Calculated properties

r²SCAN molecular dynamics gives a primary N recoil in boron nitride (BN) (hexagonal BN structure, bonded to 3 B, 192-atom cell at 0 K, at r2SCAN+rVV10's lattice, kicked along [0.16 -1 0.84 0.47], 60° from pointing at a bonded neighbour, on a line that passes 1.0 Å from the N atom 4.2 Å ahead, one trajectory after a recoil of 24.8 eV) an instantaneous KE of the primary recoil (t = 2.43 fs) of 22.07 eV, an instantaneous KE of the primary recoil (t = 3.66 fs) of 19.88 eV, an instantaneous KE of the primary recoil (t = 5.6 fs) of 16.75 eV, an instantaneous KE of the primary recoil (t = 7.7 fs) of 13.71 eV, an instantaneous KE of the primary recoil (t = 11.66 fs) of 9.22 eV and an instantaneous KE of the primary recoil (t = 17.53 fs) of 5.10 eV.